Calculations on C₆H₆Cl₂CuN₄ (space group P1̄, No. 2) with r2SCAN+rVV10 shifted to the HSE06 gap yield a refractive index at long wavelengths of 1.78, an electronic permittivity of 3.15, a refractive index at 589 nm of 1.81, a birefringence at long wavelengths of 0.418, a birefringence at 589 nm of 0.455 and a Abbe number of 28.
With r2SCAN, we obtain for Ga1 Ir1 La1 N1 (space group P4/nmm, No. 129) a states at the Fermi level per eV per atom of its element (La 5d) of 0.23, a states at the Fermi level per eV per atom of its element (La 4f) of 0.042, a states at the Fermi level per eV per atom of its element (Ir 5d) of 0.62, a states at the Fermi level per eV per atom of its element (Ga 4s) of 0.030, a states at the Fermi level per eV per atom of its element (Ga 4p) of 0.25 and a states at the Fermi level per eV per atom of its element (N 2p) of 0.088.
With r2SCAN+U, we obtain for Br6 Hg1 K1 U1 (space group P3̄1c, No. 163) a band centre from the valence band top (filled shells, U 5f) of -1.91 eV, an electrons per atom (filled shells, Br 4p) of 5.3 and a band centre from the valence band top (filled shells, Br 4p) of -2.47 eV.
Calculations on F6 Pd1 Yb1 (space group R3̄, No. 148) with r2SCAN shifted to the HSE06 gap yield a refractive index at 589 nm (across c) of 1.95 and a refractive index at 589 nm (along c) of 2.05.
With r2SCAN, we obtain for TaNb2Sb (space group P42/mmc) a permittivity at 633 nm (ε1) of 6.4 and a permittivity at 633 nm (ε2) of 26.
With r2SCAN+U shifted to the HSE06 gap, we obtain for CrNpMoO6 (space group P-31c) a refractive index at 589 nm (across c) of 3.08 and a refractive index at 589 nm (along c) of 2.60.
With r2SCAN, we obtain for Na3CrH7 (space group Cm) a Neel temperature of 27 K, a mean field temperature of 38 K, a Curie Weiss temperature of -38 K, a magnon bandwidth of 10 meV, a fastest magnon speed of 5.7 km/s and a slowest magnon speed of 2.3 km/s.
With r2SCAN, we obtain for In3 Sr2 (space group Cmce, No. 64) a reflectance (450 nm) of 58 %, a reflectance (550 nm) of 60 %, a reflectance (633 nm) of 61 % and a reflectance (650 nm) of 60 %.